Simulation summary

- cubic Na2YAuCl6 [Fm-3m], at 6 GPa: WC mean electron mass 0.42 m_e
- monoclinic Pb3Zr2HfO9 [Pm]: WC (remark: doubtful) mean electron mass 0.32 m_e
- CsCl-type rubidium bromide, +2.25% uniaxial strain along [110], other dimensions held: PBEsol mean electron mass 0.31 m_e
- K2CuBiBr6 [Fm-3m]: r2SCAN+D3(BJ) mean electron mass 0.29 m_e